Calculations on tetragonal Ge3 Pd4 Sr2 Zn1 in #115 with DFT (r2SCAN) yield a field gradient Vzz (Sr) of -0.93 ×10²¹ V/m², a field gradient's asymmetry (Sr) of 0.02, a quadrupole coupling size (Sr) of 6.83 MHz, a highest NQR line (Sr) of 1.14 MHz, a field gradient Vzz (Zn) of 3.35 ×10²¹ V/m² and a field gradient's asymmetry (Zn) of 0.00.

With r2SCAN+rVV10, we obtain for 3R-ZrCl2 in R3m a field gradient Vzz (Zr) of 2.41 ×10²¹ V/m², a field gradient's asymmetry (Zr) of 0.00, a quadrupole coupling size (Zr) of 10.3 MHz and a highest NQR line (Zr) of 3.08 MHz.